Simulation summary

Task: estimate the mBEEF result for the (001) surface of Ta2W [I4/mmm] (4.9 Å film) (remark: doubtful).
Answer: mean density of states in a window of roughly ±0.2 eV centred on EF 0.700 states/eV per atom